First-principles data

- acetic acid adsorbed on bare monoclinic HfO2(-111), molecular adsorption, coverage 0.76 nm⁻²: r2SCAN+rVV10 (remark: at best metastable, as a reacted form is lower in r2SCAN+rVV10) Bader charge on the adsorbate (net, positive for electron loss) -0.13 e, change in vacuum level on adsorption -0.33 eV
- MoO2(acac)2 adsorbed on Mo(110) precovered with 3.4 C2H5 per nm², 1.75 nm² cell, acac: acetylacetonate: rev-vdW-DF2 Bader charge on the adsorbate (net) -2.71 e, work function shift upon adsorption -0.22 eV, maximum harmonic vibrational wavenumber of the adsorbate 3096 1/cm
- WF6 adsorbed on amorphous SiO2 with 4.1 F per nm², coverage 0.69 per nm², intact: r2SCAN+rVV10 (remark: one small patch, and a learned potential made the glass; the surface is metastable, as it has a lower form) Bader charge on the adsorbate (net, positive for electron loss) -0.02 e, change in vacuum level on adsorption -0.07 eV
- SiHOH on tetragonal MoSi2(112) with Si termination: rev-vdW-DF2 Bader charge on the adsorbate (net) 0.17 e, ΔΦ (after minus before adsorption) at one adsorbate per 1.24 nm² 0.25 eV, maximum harmonic vibrational wavenumber of the adsorbate 3590 1/cm
- NH2 adsorbed on Rh(111) precovered with 4.0 C per nm², 1.01 nm² cell: rev-vdW-DF2 Bader charge on the adsorbate (net) -0.19 e, work function shift upon adsorption -0.49 eV, maximum harmonic vibrational wavenumber of the adsorbate 3424 1/cm
- Ti(HN(CH3)2)N adsorbed on N/Ti-terminated TiN(100): rev-vdW-DF2 Bader charge on the adsorbate (net) -0.02 e, ΔΦ (after minus before adsorption) at one adsorbate per 1.07 nm² -0.64 eV, maximum harmonic vibrational wavenumber of the adsorbate 3293 1/cm
- cyclo[C(CH(CH3)2)CHCH2C(CH3)CHCH] adsorbed on Ru(10-11): rev-vdW-DF2 Bader charge on the adsorbate (net) -0.38 e, ΔΦ (after minus before adsorption) at one adsorbate per 1.59 nm² -0.87 eV, maximum harmonic vibrational wavenumber of the adsorbate 3058 1/cm
- flake-C10 adsorbed on Ir(211), flake-C10: two fused rings of six bare carbon atoms: rev-vdW-DF2 Bader charge on the adsorbate (net) -1.25 e, ΔΦ (after minus before adsorption) at one adsorbate per 1.82 nm² -0.06 eV, maximum harmonic vibrational wavenumber of the adsorbate 1450 1/cm
- CH3N adsorbed on Si-terminated Mo3Si(110): rev-vdW-DF2 Bader charge on the adsorbate (net) -1.17 e, ΔΦ (after minus before adsorption) at one adsorbate per 1.35 nm² -0.26 eV, maximum harmonic vibrational wavenumber of the adsorbate 2973 1/cm
- AlMe2Cl-adsorbed Si(111) slab with one Cl atom on each top Si atom, molecular adsorption, coverage 0.87 nm⁻²: r2SCAN+rVV10 Bader charge on the adsorbate (net, positive for electron loss) 0.01 e, change in vacuum level on adsorption 0.11 eV
- Al/Sc-terminated Al3Sc(111) with adsorbed cyclo-C(CH3)CH2CH2CH2CH2: rev-vdW-DF2 Bader charge on the adsorbate (net) -0.74 e, ΔΦ (after minus before adsorption) at one adsorbate per 1.16 nm² -0.47 eV, maximum harmonic vibrational wavenumber of the adsorbate 2992 1/cm
- bis(bis(trimethylsilyl)amido)tin adsorbed on bare Cu(111), coverage 0.67 per nm², intact: r2SCAN+rVV10 Bader charge on the adsorbate (net, positive for electron loss) 0.05 e, Δφ upon adsorption -0.65 eV
- MoF6 on hydroxylated α-Al2O3(0001) with 15.3 bridging OH per nm², molecular adsorption, coverage 0.73 nm⁻²: r2SCAN+rVV10 (remark: a bond of the surface opens) Bader charge on the adsorbate (net, positive for electron loss) -0.43 e, change in vacuum level on adsorption 1.43 eV
- NH3/NiSi(010), clean surface, Pnma setting (b shortest), molecular adsorption, coverage 0.89 nm⁻²: r2SCAN+rVV10 (remark: the thin slab distorts; the surface is metastable, as it has a lower form) Bader charge on the adsorbate (net, positive for electron loss) -0.02 e, Δφ upon adsorption -0.82 eV
- CH3C on N-terminated ε-TaN(10-11): rev-vdW-DF2 Bader charge on the adsorbate (net) -1.11 e, ΔΦ (after minus before adsorption) at one adsorbate per 1.12 nm² -0.13 eV, maximum harmonic vibrational wavenumber of the adsorbate 2951 1/cm
- CH3CH(CH2)NC adsorbed on Ni(111): rev-vdW-DF2 Bader charge on the adsorbate (net) -0.48 e, ΔΦ (after minus before adsorption) at one adsorbate per 0.85 nm² -0.60 eV, maximum harmonic vibrational wavenumber of the adsorbate 3027 1/cm
- Ti(N(CH3)2)Cl2 adsorbed on Si/Ti-terminated C54-TiSi2(131) (axes a < b < c): rev-vdW-DF2 Bader charge on the adsorbate (net) -0.17 e, ΔΦ (after minus before adsorption) at one adsorbate per 1.11 nm² 0.04 eV, maximum harmonic vibrational wavenumber of the adsorbate 2988 1/cm
- Cu(CH3N(CH3)CH2C(CH3)O) adsorbed on Al-terminated θ-CuAl2(001): rev-vdW-DF2 Bader charge on the adsorbate (net) -2.17 e, ΔΦ (after minus before adsorption) at one adsorbate per 1.46 nm² -0.85 eV, maximum harmonic vibrational wavenumber of the adsorbate 3041 1/cm